DFT results

## amorphous InGaZnO4 with a low mass density of 5.24 g cm⁻³, Zn atom (bonded to 4 O at 1.86 to 2.37 Å), defect-free, quenched sample 6
r2SCAN with semicore states results
remark: such values missed their lab check; a learned potential made the glass
quadrupole coupling C_Q of ⁶⁷Zn: 37.5 MHz